bare TiN(100), F atom (bonded to C) of intact adsorbed CF3COOH, coverage 0.86 per nm²
functional: PBEsol ΔSCF on r2SCAN+rVV10 geometries
remark: not checked against measurements; at best metastable, as a reacted form is lower; the hole is probably overscreened in this small cell
core-level F 1s binding-energy shift (relative to F bonded to C in gaseous CF3COOH, after adding the adsorbate-free surface's work function): -2.24 eV

anatase TiO2, complex of a F dopant on an O site and an Y dopant on a Ti site, charge 0, atom: F with 2 Ti at 2.15 to 2.17 Å, 1 Y at 2.25 Å and 6 O at 2.67 to 2.73 Å, part of the defect
functional: r2SCAN ΔSCF
remark: such values missed their lab check, which had only other elements
core-level F 1s binding-energy shift (relative to F on O's site at charge +1): -0.37 eV
initial-state part of the F 1s shift (relative to F on O's site at charge +1): -0.47 eV
final-state (screening) part of the F 1s shift (relative to F on O's site at charge +1): 0.10 eV